Simulation summary

Compound  Space group  System  Theory  Remark  Result
C26H34N4  P-1, No. 2  pressurized to 3 GPa  r²SCAN+rVV10  -  computed minimum direct band gap 1.614 eV
Y3Co7Cu2  R-3m, No. 166  -  PBEsol  -  ΔH_f -0.17 eV atom⁻¹
Bi3InTe6  R3m, No. 160  -  PET-OMAD-S+D3(BJ) (machine-learned potential)  -  shear modulus (VRH average) 18.60 GPa; VRH Young's modulus 48.95 GPa; c11 68.02 GPa; c12 28.14 GPa; c13 35.97 GPa; c33 63.61 GPa
CuCN  P6mm  -  r²SCAN+D3(BJ)  doubtful: it relaxed to a cell whose proportions differ from the given one's by over 8%  harmonic average of the effective mass of holes over crystal directions 2.053 m₀; median energy of optical transitions 4.135 eV
ZrFePb2O6  Fm-3m  -  TM  -  net magnetic moment μ 0.20 μB per atom
VBAsO  P4/nmm  -  SCAN+rVV10  -  atomic volume 13.5 A^3/atom
Ti2PdNiSi4  Pm, No. 6  -  r2SCAN  -  electronic density of states near the Fermi level (within about 0.2 eV) 0.375 states/eV per atom
Ga7Bi2  P-31m  -  LDA  -  electronic density of states near the Fermi level (within about 0.2 eV) 0.454 states/eV per atom
orthorhombic perovskite CaVO3  -  pressurized to 2 GPa  PBEsol  -  electronic density of states near the Fermi level (within about 0.4 eV) 0.364 states/eV per atom; spin polarization near the Fermi level 12.35 %; max. atomic spin moment m_s 0.181 μ_B
RbK4CuBi2  R-3m, No. 166  -  LDA  doubtful: the gap is so narrow that the bands may be crossed or inverted  computed band gap E_g 0.10 eV
HfCuIr2Co2Al2  P-4m2  -1.5% biaxial strain in the (001) plane  PET-OMAD-S (machine-learned potential)  -  atomic volume 13.1 A^3/atom
Hf6Co4Cu5Au  Amm2, No. 38  pressurized to 12 GPa  r2SCAN  -  electronic density of states near the Fermi level (within about 0.4 eV) 0.665 states/eV per atom
Si5C2Sn3  Cm  -  PBEsol  -  atomic volume 18.5 A^3/atom
Ta3Ir3Ge2Si  P-62m  -  PET-OMat-S (machine-learned potential)  -  c44 89.18 GPa; Poisson's ratio from the Hill-averaged bulk and shear moduli 0.324; isotropic aggregate V_P 4.861 km/s; transverse sound velocity v_t of the polycrystalline aggregate 2.482 km/s; elastic-constant Debye temperature T_D 332.3 K
SrFeBi2O6  R3  spins 120° spiral  HSE06  -  max. atomic spin moment m_s 4.179 μ_B
YbCo2Ga2  I4/mmm, No. 139  (001) in-plane biaxial strain of -2%  PBEsol  -  elastic strain energy 4.238 meV/atom; ⟨σ_∥⟩ (tension positive) -1.929 GPa
ScAuGa  P-62m, No. 189  -  PET-OMAD-S (machine-learned potential)  without LO-TO splitting  highest Γ-point phonon frequency 246 1/cm
Y3GaSe2  Immm  -  PET-MAD-S 1.6 (machine-learned potential)  -  atomic volume 25.0 A^3/atom
ZrCo2P2  P-3m1  -  PBEsol  -  ΔH_f -1.03 eV atom⁻¹
ordered WS1.5Se0.5  R3m, No. 160  ordered R3m structure with 5% unlike-atom pairs  rVV10  -  relative energy vs. the R3m ordering with 20% heteroatomic pairs 0.114 meV/atom
IrNi7  Fm-3m  -  PBEsol+DMFT  -  largest equal-time local magnetic moment of any d shell 1.049 μ_B
Ni2CoCuIn2  P3m1  +1.5% biaxial strain in the (0001) plane  PBEsol  -  electronic density of states near the Fermi level (within about 0.2 eV) 0.658 states/eV per atom; spin polarization near the Fermi level -10.48 %; max. atomic spin moment m_s 0.724 μ_B; elastic strain energy 5.120 meV/atom; ⟨σ_∥⟩ (tension positive) 4.592 GPa
TiMnIr  Imma, No. 74  in the ZrMnIr lattice  PBEsol  -  electronic density of states near the Fermi level (within about 0.2 eV) 1.298 states/eV per atom; max. atomic spin moment m_s 2.422 μ_B
Y2Mn3CoSn4  P-4m2, No. 115  -  PET-OMat-S (machine-learned potential)  without LO-TO splitting  highest Γ-point phonon frequency 237 1/cm